First-principles data

formula & symmetry & experiment & functional & result \\
\hline
Bi2FeInO6 & Pc & - & r²SCAN+U & density 8.53 g/cm³; energy above competing phases 41 meV/atom \\
AgCu2TaTe4 & P-42m & - & r2SCAN meta-GGA & density 6.72 g/cm³; energy above competing phases -5 meV/atom; cohesive energy 3.78 eV/atom \\
Mg2ReC2 & Pnma & - & r2SCAN meta-GGA & density 6.20 g/cm³; energy above competing phases 233 meV/atom; cohesive energy 5.00 eV/atom; states at Fermi level 0.26 per eV per atom \\
tetragonal Ga$_2$GeSe & No. 122 & - & r²SCAN+rVV10 & density 5.15 g/cm³; energy above competing phases -1 meV/atom; cohesive energy 3.55 eV/atom \\
Bi2Hg4TaF12 & P1 & - & r²SCAN+rVV10 & density 8.01 g/cm³; energy above competing phases 43 meV/atom; cohesive energy 3.78 eV/atom; states at Fermi level 0.06 per eV per atom \\
tetragonal intermetallic Fe$_2$CoPt & No. 123 & - & r2SCAN meta-GGA & density 11.98 g/cm³; energy above competing phases 62 meV/atom; cohesive energy 5.14 eV/atom; states at Fermi level 0.46 per eV per atom \\
trigonal ordered CuGa$_{0.5}$Al$_{0.5}$O$_2$ & No. 164 & - & r²SCAN+U & density 5.73 g/cm³; energy above competing phases 9 meV/atom \\
monoclinic AlGeIn$_3$LiSb$_3$ & No. 8 & - & r2SCAN meta-GGA & density 5.17 g/cm³; energy above competing phases 28 meV/atom; cohesive energy 2.91 eV/atom \\
hexagonal tantalum manganese germanide (Ta$_2$Mn$_3$Ge) & No. 194 & - & r2SCAN meta-GGA & density 11.90 g/cm³; energy above competing phases -11 meV/atom; cohesive energy 5.14 eV/atom; states at Fermi level 0.75 per eV per atom \\
cubic K$_3$SbSe$_3$ & No. 198 & - & r²SCAN+rVV10 & density 3.45 g/cm³; energy above competing phases -93 meV/atom; cohesive energy 3.08 eV/atom \\
cubic promethium palladium phosphide (Pm$_3$Pd$_{20}$P$_6$) & No. 225 & - & r2SCAN meta-GGA & density 9.93 g/cm³; energy above competing phases 3 meV/atom; states at Fermi level 0.44 per eV per atom \\
tetragonal ordered CuGa$_{0.5}$Al$_{0.5}$Se$_2$ & No. 121 & - & r2SCAN meta-GGA & density 5.17 g/cm³; energy above competing phases 13 meV/atom; cohesive energy 3.69 eV/atom \\
PdAlSi & F-43m & - & r2SCAN meta-GGA & density 5.53 g/cm³; energy above competing phases 120 meV/atom; cohesive energy 4.62 eV/atom; states at Fermi level 0.32 per eV per atom \\
tetragonal potassium beryllium nitride (KBeN) & No. 139 & - & r2SCAN meta-GGA & density 1.84 g/cm³; energy above competing phases 155 meV/atom; cohesive energy 3.70 eV/atom \\
TiNb3Al20 & P312 & - & r2SCAN meta-GGA & density 3.74 g/cm³; energy above competing phases 89 meV/atom; cohesive energy 4.22 eV/atom; states at Fermi level 0.45 per eV per atom \\
Sr4Ag2HgCd3V6O24 & P1 & - & r2SCAN meta-GGA & density 5.09 g/cm³; energy above competing phases 46 meV/atom; cohesive energy 5.14 eV/atom \\
Tm2O3 & C2/m & Tm2O3 (cubic, Ia-3): density 8.77 g/cm³ & r2SCAN meta-GGA & density 9.90 g/cm³; energy above competing phases 39 meV/atom \\
rhombohedral GePbTe$_2$ & No. 160 & - & r²SCAN+rVV10 & density 7.28 g/cm³; energy above competing phases 49 meV/atom; cohesive energy 3.27 eV/atom \\
cubic barium lanthanum palladium silicide (Ba$_3$LaPd$_3$Si$_{20}$) & No. 223 & - & r2SCAN meta-GGA & density 4.30 g/cm³; energy above competing phases 19 meV/atom; cohesive energy 4.65 eV/atom; states at Fermi level 0.19 per eV per atom \\
cubic AsN$_4$Y$_3$ & No. 217 & - & r2SCAN meta-GGA & density 5.72 g/cm³; energy above competing phases 93 meV/atom; cohesive energy 5.68 eV/atom; states at Fermi level 0.05 per eV per atom \\
triclinic Cl$_4$NbO$_2$V & No. 1 & - & r2SCAN meta-GGA & density 3.21 g/cm³; energy above competing phases 96 meV/atom; cohesive energy 4.72 eV/atom \\
orthorhombic tungsten boride (W$_3$B$_4$) & No. 71 & - & r2SCAN meta-GGA & density 14.64 g/cm³; energy above competing phases 127 meV/atom; cohesive energy 7.20 eV/atom; states at Fermi level 0.36 per eV per atom \\
orthorhombic intermetallic Zr$_4$Nb$_4$Ni & No. 63 & - & r2SCAN meta-GGA & density 7.64 g/cm³; energy above competing phases 81 meV/atom; cohesive energy 5.92 eV/atom; states at Fermi level 1.18 per eV per atom \\
orthorhombic intermetallic Sc$_2$NbCo$_2$ & No. 71 & - & r2SCAN meta-GGA & density 5.92 g/cm³; energy above competing phases 125 meV/atom; cohesive energy 4.90 eV/atom; states at Fermi level 0.69 per eV per atom \\
trigonal ScSiTe & No. 164 & - & r²SCAN+D4 & density 4.56 g/cm³; energy above competing phases 231 meV/atom; states at Fermi level 0.21 per eV per atom \\
WRuSi & Pnma & - & r2SCAN meta-GGA & density 12.49 g/cm³; energy above competing phases 139 meV/atom; cohesive energy 6.61 eV/atom; states at Fermi level 0.31 per eV per atom \\
Rb2MoO4 & C2/m & density 3.877 g/cm³ (I, monoclinic, X-ray powder diffraction) & r2SCAN meta-GGA & density 3.88 g/cm³; energy above competing phases -152 meV/atom; cohesive energy 4.92 eV/atom \\
rhombohedral FeHO$_2$ & No. 160 & FeHO2 (goethite, Pnma): density 4.26 g/cm³ (X-ray density) & r²SCAN+rVV10 & density 3.99 g/cm³; energy above competing phases 67 meV/atom; cohesive energy 4.66 eV/atom \\
rhombohedral BaF$_6$Ge & No. 166 & density 4.56 g/cm³ & r²SCAN+rVV10 & density 4.95 g/cm³; energy above competing phases -125 meV/atom; cohesive energy 4.84 eV/atom \\
trigonal ordered ZnZr$_{0.75}$Ti$_{0.25}$N$_2$ & No. 156 & - & DFT (PBEsol) & density 6.17 g/cm³; energy above competing phases 22 meV/atom \\
tetragonal strontium zinc fluoride (Sr$_2$ZnF$_2$) & No. 139 & - & r2SCAN meta-GGA & density 4.06 g/cm³; energy above competing phases 115 meV/atom; cohesive energy 3.87 eV/atom; states at Fermi level 0.39 per eV per atom \\
orthorhombic S$_2$SnTeTl$_2$ & No. 62 & - & r²SCAN+rVV10 & density 6.56 g/cm³; energy above competing phases 36 meV/atom; cohesive energy 3.22 eV/atom \\